Calculated properties

[r2SCAN meta-GGA] Ta-Ir-Au compound Ta2Ir2Au (space group P4/mbm, no. 127): mean Bader charge on tantalum atoms = 1.58 e, mean Bader charge on iridium atoms = -1.33 e, mean Bader charge on gold atoms = -0.49 e
[r2SCAN meta-GGA] AlCaSr2O4F (space group Fmmm, no. 69): mean Bader charge on strontium atoms = 1.61 e, mean Bader charge on calcium atoms = 1.59 e, mean Bader charge on aluminum atoms = 2.53 e, mean Bader charge on oxygen atoms = -1.62 e, mean Bader charge on fluorine atoms = -0.87 e
[r2SCAN meta-GGA] Sc3S4 (scandium sulfide) (space group C2/m, no. 12): mean Bader charge on scandium atoms = 1.80 e, mean Bader charge on sulfur atoms = -1.35 e
[r2SCAN meta-GGA] L10 PdCo: mean Bader charge on cobalt atoms = 0.39 e, mean Bader charge on palladium atoms = -0.39 e
[r2SCAN+U] Cs3MoF6 (cesium molybdenum fluoride) (space group Fm-3m, no. 225): mean Bader charge on cesium atoms = 0.93 e, mean Bader charge on molybdenum atoms = 2.14 e, mean Bader charge on fluorine atoms = -0.82 e
[r2SCAN meta-GGA] Ag2Y2GeSi (space group P-6m2, no. 187): mean Bader charge on yttrium atoms = 1.75 e, mean Bader charge on silver atoms = -0.73 e, mean Bader charge on germanium atoms = -1.04 e, mean Bader charge on silicon atoms = -0.99 e
[r2SCAN meta-GGA] Mn2PuSe4 (manganese plutonium selenide) (space group Cmcm, no. 63): mean Bader charge on manganese atoms = 1.21 e, mean Bader charge on plutonium atoms = 1.73 e, mean Bader charge on selenium atoms = -1.03 e
[r2SCAN meta-GGA] Zr-Al compound ZrAl7 (space group Fm-3m, no. 225): mean Bader charge on zirconium atoms = 0.86 e, mean Bader charge on aluminum atoms = -0.12 e
[r2SCAN+rVV10] Ba-Ni-Zn compound Ba2Ni2Zn (space group R-3m, no. 166): mean Bader charge on barium atoms = 0.70 e, mean Bader charge on nickel atoms = -0.59 e, mean Bader charge on zinc atoms = -0.17 e
[r2SCAN+rVV10] vacancy-ordered double perovskite cesium hexachlorostannate (space group Fm-3m, no. 225): mean Bader charge on cesium atoms = 0.88 e, mean Bader charge on tin atoms = 2.13 e, mean Bader charge on chlorine atoms = -0.65 e
[r2SCAN meta-GGA] La2Mg2In3 (space group Cmcm): mean Bader charge on lanthanum atoms = 1.36 e, mean Bader charge on magnesium atoms = 1.35 e, mean Bader charge on indium atoms = -1.81 e
[r2SCAN meta-GGA] Mn-Ga compound MnGa4 (space group Im-3m, no. 229): mean Bader charge on manganese atoms = 0.02 e, mean Bader charge on gallium atoms = -0.01 e
[r2SCAN+rVV10] ordered GaSe0.5S0.5 (space group P-3m1, no. 164): mean Bader charge on gallium atoms = 0.81 e, mean Bader charge on selenium atoms = -0.73 e, mean Bader charge on sulfur atoms = -0.89 e
[r2SCAN meta-GGA] Ti-Co-In compound Ti12CoIn3 (space group P4/mmm, no. 123): mean Bader charge on titanium atoms = 0.58 e, mean Bader charge on cobalt atoms = -1.90 e, mean Bader charge on indium atoms = -1.69 e
[r2SCAN meta-GGA] Sr-Ag-Zn-Sn compound Sr2Ag3ZnSn4 (space group P-4m2, no. 115): mean Bader charge on strontium atoms = 1.42 e, mean Bader charge on silver atoms = -0.57 e, mean Bader charge on zinc atoms = -0.01 e, mean Bader charge on tin atoms = -0.28 e
[r2SCAN+rVV10] Hg4TeSeS2 (space group I-42m, no. 121): mean Bader charge on mercury atoms = 0.44 e, mean Bader charge on tellurium atoms = -0.14 e, mean Bader charge on selenium atoms = -0.44 e, mean Bader charge on sulfur atoms = -0.59 e